Computed values

formula & symmetry & case & theory & remark & width-normalized ballistic conductance at ΔE$_{F}$ = -0.2 eV [G₀/nm] & width-normalized ballistic conductance at ΔE$_{F}$ = -0.1 eV [G₀/nm] & width-normalized ballistic conductance at ΔE$_{F}$ = +0.1 eV [G₀/nm] & width-normalized ballistic conductance at ΔE$_{F}$ = +0.2 eV [G₀/nm] \\
\hline
Pt & Fm-3m & free-standing 1.13 nm thick (111) film, 5 atomic layers, with 7.5 Cl atoms/nm² adsorbed in an ordered layer on the top face, 300 K, current along [10-1] & PBEsol & not checked against measurements; the adsorbed atoms are so close that they probably repel and overlap & 21.8 & 22.3 & 17.6 & 15.1 \\